{"compound": "BaIrIn", "space_group": "C2/m", "method": "r2SCAN", "magnitude of the In quadrupole coupling constant [MHz]": 318, "highest zero-field quadrupole resonance frequency of the In nuclei [MHz]": 53.0}
{"compound": "LaPt4Al", "space_group": "Cmmm", "method": "r2SCAN", "magnitude of the Al quadrupole coupling constant [MHz]": 9.47, "highest zero-field quadrupole resonance frequency of the Al nuclei [MHz]": 2.65}